Calculations on the reaction H* + H* → H2(g) (recombinative desorption) at neighbouring atoms of two dimers in one row (Ge-H and Ge-H) on otherwise clean Si(001)-2×1, with its top layer of Ge (2.36 nm² cell) with r2SCAN+rVV10 yield a H-H distance at the transition state (a bond that the reaction forms) of 1.06 Å, a Ge-H distance at the transition state (a bond that the reaction breaks, shorter of two) of 1.81 Å, a Ge-H distance at the transition state (a bond that the reaction breaks, longer of two) of 1.83 Å and a lower bound on the transition state's imaginary frequency of 1014 cm-1.
Calculations on the reaction O-AlMe2* + H → O-AlMe(CH2)* + H2 (hydrogen abstraction by a radical; following O-H* + AlMe3 → O-AlMe2* + CH4; the grafted Al is bonded to one O and one OH of the surface) on α-cristobalite SiO2(101) surface with a single-silanol density of 4.9 nm⁻² (1.63 nm² surface cell) with r2SCAN+rVV10 yield a H-H distance at the transition state (a bond that the reaction forms) of 0.94 Å, a C-H distance at the transition state (a bond that the reaction breaks) of 1.35 Å and a lower bound on the transition state's imaginary frequency of 991 cm-1.
With r2SCAN+rVV10, we obtain for the reaction H* + H* → H2(g) (recombinative desorption) at two bonded surface atoms (Si-H and Si-H) on H-covered Si(110) (1.25 nm² cell) a H-H distance at the transition state (a bond that the reaction forms) of 1.01 Å, a Si-H distance at the transition state (a bond that the reaction breaks, shorter of two) of 1.66 Å, a Si-H distance at the transition state (a bond that the reaction breaks, longer of two) of 2.00 Å and a lower bound on the transition state's imaginary frequency of 991 cm-1.
With r2SCAN+rVV10, we obtain for the reaction N-H* + SiH(NMe2)3 → N-Si(NMe2)3* + H2 (first ligand exchange) on β-Si3N4(0001) substrate with reactive-site densities of 6.0 NH2/nm² and 6.0 NH/nm² (1.50 nm² surface cell) a H-H distance at the transition state (a bond that the reaction forms) of 1.06 Å, a Si-N distance at the transition state (a bond that the reaction forms) of 1.88 Å, a N-H distance at the transition state (a bond that the reaction breaks) of 1.26 Å, a Si-H distance at the transition state (a bond that the reaction breaks) of 1.81 Å and a lower bound on the transition state's imaginary frequency of 1153 cm-1.